Simulation summary

[DFT-r2SCAN] In2Al2GaP3S3 (Pmm2): mean distance from Al to its 4 nearest neighbours = 2.345 Å
[DFT-PBEsol] ZnAl2SnN4 (Pm): mean distance from Al to its 4 nearest neighbours = 1.931 Å
[DFT-HSE06] Ag4Zn4AlGa3Te12 (P1): mean distance from Al to its 4 nearest neighbours = 2.642 Å
[DFT-r2SCAN] AlGa3Se2S2Te2 (P1): mean distance from Al to its 4 nearest neighbours = 2.400 Å
[DFT-r2SCAN] AlIn7P2Sb6 (Pm): mean distance from Al to its 4 nearest neighbours = 2.609 Å, mean distance from In to its 4 nearest neighbours = 2.775 Å
[DFT-HSE06] In3Al4P2As5 (Cm): mean distance from Al to its 4 nearest neighbours = 2.460 Å
[DFT-HSE06] Mg2Al3GaS4Se4 (P1): mean distance from Al to its 4 nearest neighbours = 2.330 Å